HSE06+D3 predicts that a freestanding sheet of monoclinic As1 Ge1 Se1 (C2/m, #12) (layer count 2) has a cleavage energy of 0.26 J/m2.
r²SCAN+SOC predicts that the neutral V_Sb defect (site 2 of 3) in tetragonal Ni3 Pt1 Sb4 Sr2 (P-4m2, #115) (relative to the pure elements, supercell of 30 atoms) (remark: doubtful: it includes the strain energy of another functional's geometry) has a formation energy of 1.42 eV.
HSE06 gives a (1 0 0) slab of tetragonal Cd2 In1 Na1 S4 (I-42m, #121) (12.1-Å-thick slab) an electron affinity of 4.23 eV.
In the lab, CdS0.6Te0.4 (alloy) shows an optical gap of 1.54 eV (film, direct allowed transition, Tauc plot). HISS gives a (11-20) slab of rhombohedral Cd5 S3 Te2 (R3m, #160) (8.6-Å-thick slab) a calculated band gap of 2.50 eV.
SG4 predicts that the Sr_Bi defect in anti-ThCr2Si2-type La2BiO2 (1 out of 5) (remark: doubtful: it includes the strain energy of another functional's geometry) has a substitution energy of 1.51 eV.
HSE06 predicts that the (100) surface of CsNaPtAs2 (Cmcm) (6.8 Å film) has a surface energy of 0.10 J/m2.
r2SCAN gives orthorhombic Pt2 Si2 Zr1 (Fmmm, #69) a density of 11.09 g/cm³, a mean distance to the nearest neighbour of 2.474 Å and a mean distance from Pt to its 4 nearest neighbours of 2.432 Å.
LDA predicts that a sheet of In2Ga4Te3S3 has a calculated widest gap near the Fermi level of 1.248 eV and a calculated gap between filled and empty levels of 1.248 eV.
SCAN gives tetragonal In2 O1 Sc2 Y2 (I4/mmm, #139) (remark: doubtful: the average over energy may be far from the value at the Fermi level itself, and can even change the other way) a density of states within about 0.4 eV of the Fermi level of 0.517 states/eV per atom.
PBEsol predicts that CsRb3RhO4 (Cm) (remark: doubtful) has an electron effective mass of 6.12 m_e.
HSE06 gives a (10-10) slab of trigonal F3 Pd1 (P321, #150) (6.3-Å-thick slab) an ionization potential of 9.01 eV.
PBEsol predicts that Ag substituting for Ti in HfTiB4 (I-4m2) (1 in 9) (remark: doubtful) has a substitution energy of 6.57 eV.